DFT results

Q: What does EV93 give for Y2CuS2Te2O14 (space group P-1)?
A: The maximum local spin moment is 0.641 μB.

Q: What does rVV10 give for a sheet of MnCr2O8 (space group P-3) (2 layers)?
A: The maximum local spin moment is 2.352 μB.